First-principles data

Task: estimate the vdW-DF-C09 result for Hf substituting for Ga in beta-GaS (P63/mmc) (1 in 16) (remark: doubtful: the moment doesn't fit the electron count, so bands are partly filled on this k-mesh).
Answer: net spin moment of the cell 0.750 μB and largest spin moment on one atom 0.342 μB